crystal & theory & remark & W-N bond length in the transition state (breaking bond) [Å] & imaginary frequency of the transition state (magnitude, rigid slab) [1/cm] & Bader charge on the adsorbate in the transition state (net) [e] & ZPVE correction to the forward barrier height [eV] \\
\hline
the reaction W((CH3)3CN)(N(CH3)2)2* → W((CH3)3CN)(N(CH3)2)* + N(CH3)2* on Si-terminated tetragonal WSi2(112) & rev-vdW-DF2 & the barrier may be too low, as DFT didn't follow the whole path & 2.93 & 24 & -0.88 & -0.04 \\